Computed values

DFT-PBE run on CrN (space group I4/mmm, #139) (remark: doubtful) finished: density of states N(E) averaged over approximately EF ± 0.4 eV = 0.551 states/eV per atom
DFT (r2SCAN) run on Ni₄SeTe₃ (space group P6̄m2, #187) (remark: doubtful: the average over energy may be far from the value at the Fermi level itself, and can even change the other way) finished: density of states N(E) averaged over approximately EF ± 0.4 eV = 0.650 states/eV per atom
WC run on TiNbSi4 (space group P21/m) finished: density of states N(E) averaged over approximately EF ± 0.4 eV = 0.434 states/eV per atom
DFT-PBEsol run on Ti3C2Si (space group P63/mmc), +1% uniaxial strain along [1-100] finished: density of states N(E) averaged over approximately EF ± 0.4 eV = 0.303 states/eV per atom, total energy per atom referenced to zero strain = 1.190 meV/atom, uniaxial stress σ (positive in tension) = 3.425 GPa
DFT (r2SCAN) run on Sn6As3I2Cl (space group C2/m), at 0.5 GPa finished: density of states N(E) averaged over approximately EF ± 0.4 eV = 0.111 states/eV per atom
WC run on TaW₃Si₈ (space group Pmmm, #47) finished: density of states N(E) averaged over approximately EF ± 0.4 eV = 0.215 states/eV per atom
optB88-vdW run on HfTi₃Si₈ (space group Amm2, #38), +2.25% shear strain between [100] and [010] finished: density of states N(E) averaged over approximately EF ± 0.4 eV = 0.286 states/eV per atom
DFT-PBEsol run on RuMo₃Si₈ (space group Cmmm, #65), on the lattice of RuCo3Si8 finished: density of states N(E) averaged over approximately EF ± 0.4 eV = 0.556 states/eV per atom